DFT results

rhombohedral yttrium orthoaluminate in R32, rhombohedral (-3% uniaxial strain along [0001]) was studied in HSE06@PBE, where its computed band gap equals 5.81 eV. AlMoCo2 in Cmmm was studied in DFT (LDA), where its DOS within ~0.2 eV of EF equals 0.807 states/eV per atom and its average Fermi velocity equals 2.760 10⁵ m/s.